Computed values

gaseous HfEtCl2⁻, singlet, anion of: dichloro(ethyl)hafnium by ωB97X-D3(BJ) -> distance from central Hf to ligand C 2.216 Å, distance from central Hf to ligand Cl 2.399 Å, smallest C–Hf–Cl bond angle 105 deg, widest C–Hf–Cl angle 115 deg, θ_Cl-Hf-Cl 140 deg
gas-phase reaction Hf(CH3)2Cp2 + SiH(OSiH3)3 → Hf(Si(OSiH3)3)(CH3)Cp2 + CH4, second reactant: a molecular model of a hydride; surface modeled: silica by ωB97X-D3(BJ) -> r(Hf–C) of the reacting bond in the first reactant 2.25 Å, MBO(Hf–C) for the reacting bond in the first reactant 1.07, Hirshfeld charge of Hf in the first reactant 0.53 e, internuclear distance of the reacting H–Si bond in the second reactant 1.47 Å, Mayer bond order of the reacting H-Si bond in the second reactant 0.97
transition state of the gas-phase reaction HfCpCl3 + SiF(OSiH3)3 → HfCl3F + Si(OSiH3)3(cyclo[CHCHCHCHCH]), singlet path; second reactant: a molecular model of a fluoride; surface modeled: silica by ωB97X-D3(BJ) -> breaking hafnium–carbon bond distance 2.47 Å, Mayer bond order of the breaking Hf–C bond 1.01, breaking silicon–fluorine bond distance 1.80 Å, Mayer bond order of the breaking Si–F bond 0.58, interatomic distance R(Hf-F) of the incipient bond 2.11 Å, Mayer's bond order for the nascent hafnium-fluorine bond 0.41
the transition state of the gas-phase reaction Hf(MeCp)2(CH3)2 + cyclo[NHSiH2NHSiH2] → Hf(cyclo[NSiH2NHSiH2])(MeCp)(CH3)2 + MeCpH, singlet path; second reactant: a molecular model of a silazane ring of two Si; surface modeled: silicon nitride; MeCpH: 1-methylcyclopentadiene by ωB97X-D3(BJ) -> breaking hafnium–carbon bond distance 2.74 Å, Mayer bond order of the breaking Hf–C bond 0.57, breaking hydrogen–nitrogen bond distance 1.40 Å, Mayer bond order of the breaking H–N bond 0.28, interatomic distance R(Hf-N) of the incipient bond 2.19 Å, Mayer's bond order for the nascent hafnium-nitrogen bond 0.63
gas-phase reaction Hf(CH3O)3Cp + Si(O)(OSiH3)2 → Hf(OSi(OSiH3)2(cyclo[CHCHCHCHCH]))(CH3O)3, second reactant: a molecular model of a silanone, which is an Si=O; surface modeled: silica by ωB97X-D3(BJ) -> r(Hf–C) of the reacting bond in the first reactant 2.51 Å, MBO(Hf–C) for the reacting bond in the first reactant 1.56, Hirshfeld charge of Hf in the first reactant 0.73 e
gas-phase reaction HfCpCl3 + Si(OH)2(OSiH3)2 → Hf(OSi(OH)(OSiH3)2)Cl3 + CpH, second reactant: a molecular model of a geminal silanol; surface modeled: silica by ωB97X-D3(BJ) -> r(Hf–C) of the reacting bond in the first reactant 2.47 Å, MBO(Hf–C) for the reacting bond in the first reactant 1.82, Hirshfeld charge of Hf in the first reactant 0.56 e, internuclear distance of the reacting H–O bond in the second reactant 0.96 Å, Mayer bond order of the reacting H-O bond in the second reactant 0.93
transition state of the gas-phase reaction Hf(CH3)2Cp2 + Si(OH)2(OSiH3)2 → Hf(OSi(OH)(OSiH3)2)(CH3)Cp2 + CH4, singlet path; second reactant: a molecular model of a geminal silanol; surface modeled: silica by ωB97X-D3(BJ) -> breaking hafnium–carbon bond distance 2.51 Å, Mayer bond order of the breaking Hf–C bond 0.72, breaking hydrogen–oxygen bond distance 1.07 Å, Mayer bond order of the breaking H–O bond 0.59, interatomic distance R(Hf-O) of the incipient bond 2.33 Å, Mayer's bond order for the nascent hafnium-oxygen bond 0.32
the gas-phase ligand exchange HfF4 + Zn(C2H5)2 → Hf(C2H5)F3 + Zn(C2H5)F by ωB97X-D3(BJ) -> r(Hf–C) for the bond formed in the first product 2.20 Å, first-product Mayer bond order for the newly created Hf–C bond 1.00, Hirshfeld atomic charge of hafnium in product 1 0.95 e, Zn-F distance (new bond, second product) 1.76 Å, Mayer bond order of the new Zn-F bond in the second product 0.79, Hirshfeld charge at the Zn center of the second product 0.56 e